Computed values

## TiHfN2S (#107), -1% biaxial strain in the (001) plane
PBEsol+DMFT results
computed band gap: 1.5 eV

## TiGaTa2C4 (P2/m)
HSE06 results
computed band gap: 0.0 eV

## In3Ir2Ag intermetallic (#123)
PBEsol results
computed band gap: 0.0 eV

## WMoPt2 intermetallic (#47)
LAK results
computed band gap: 0.0 eV

## silicon carbide (SiC) (#44), +1.5% biaxial strain in the (010) plane
WC results
computed band gap: 0.4 eV
experiment: unstrained SiC (4H, P63mc): band gap = 3.26 eV (indirect)

## Li2PdAl intermetallic (#216), on the lattice of Li2AgAl
HSE06 results
computed band gap: 0.0 eV

## SrBaB2O5 (#1)
LDA results
computed band gap: 4.0 eV

## Ba4AsBr4Cl (#71)
r2SCAN results
computed band gap: 1.8 eV

## K2Na2OSe (P4mm), +1.6% biaxial strain in the (100) plane
DD-r2SCANH results
computed band gap: 4.0 eV

## In7Sn2 intermetallic (#162), +1.6% biaxial strain in the (11-20) plane, other dimensions held
HSE12s results
computed band gap: 0.0 eV

## GaAlCdSe3Te (#1), +1.5% biaxial strain in the (100) plane
SOGGA11-X results
computed band gap: 4.1 eV

## VIrMn intermetallic (#194)
HSE06 results
computed band gap: 0.0 eV